First-principles data

[r2SCAN] NaSrSnSe [F-43m]: K0 = 24 GPa